Computed values

## fcc Au(111) on hexagonal MoS2(0001)
r²SCAN+rVV10 with HSE06 band edges results
remark: this method failed a lab check: a barrier's change between two metals on one substrate
φ_Bn: 0.610 eV
φ_Bp: 0.836 eV
lab value: Au on MoS2: Schottky barrier for electrons 0.6 eV (monolayer, back-gated transistor contact)

## TiN(110) contact to 1L GeSe
r²SCAN+rVV10 with HSE06 band edges results
remark: the sheet didn't stay whole; this method failed a lab check: a barrier's change between two contacts, against spectra
φ_Bn: 0.915 eV
φ_Bp: 0.955 eV

## hexagonal Co(0001) on orthorhombic PbCl2(001)
r²SCAN+rVV10 with HSE06 band edges results
remark: this method failed a lab check: a barrier's change between two metals on one substrate
φ_Bn: 0.887 eV
φ_Bp: 3.37 eV

## CsCl-type NdCd(100) on cubic BaO(100), fit 2
r²SCAN+rVV10 with HSE06 band edges results
remark: this method failed a lab check: a barrier's change between two metals on one substrate; 4f levels left out
φ_Bn: 0.226 eV
φ_Bp: 3.00 eV

## Ti(0001) on KMgF3(110) (cubic perovskite structure)
r²SCAN+rVV10 with HSE06 band edges results
φ_Bn: 2.57 eV

## bcc Mo(100) on cubic CaO(100)
r²SCAN+rVV10 with HSE06 band edges results
remark: this method failed a lab check: a barrier's change between two metals on one substrate
φ_Bn: 1.24 eV
φ_Bp: 4.07 eV

## Pnma ZrPtGe(001) on Fm-3m NaCl(100), fit 2
r²SCAN+rVV10 with HSE06 band edges results
remark: this method failed a lab check: a barrier's change between two metals on one substrate
φ_Bn: 1.69 eV
φ_Bp: 5.00 eV

## fcc Pt(100) on cubic GaSb(100)
r²SCAN+rVV10 with HSE06 band edges results
remark: this method failed a lab check: a barrier's change between two metals on one substrate
φ_Bn: 0.750 eV
φ_Bp: -0.135 eV

## Fm-3m TiN(100) on I4/mmm Sr2TiO4(001)
r²SCAN+rVV10 with HSE06 band edges results
remark: this method failed a lab check: a barrier's change between two metals on one substrate
φ_Bn: 0.163 eV
φ_Bp: 3.37 eV

## orthorhombic Ag3Sn(100) on zircon-type GdVO4(110)
r²SCAN+rVV10 with HSE06 band edges results
remark: this method failed a lab check: a barrier's change between two metals on one substrate; 4f levels left out
φ_Bn: 0.447 eV
φ_Bp: 4.01 eV

## hexagonal ZrB2(10-11) on cubic AlSb(110)
r²SCAN+rVV10 with HSE06 band edges results
remark: this method failed a lab check: a barrier's change between two metals on one substrate
φ_Bn: 0.785 eV
φ_Bp: 0.770 eV

## Fm-3m Ir(100) on Pm-3m BaZrO3(100), fit 2
r²SCAN+rVV10 with HSE06 band edges results
remark: this method failed a lab check: a barrier's change between two metals on one substrate
φ_Bn: 2.18 eV
φ_Bp: 2.50 eV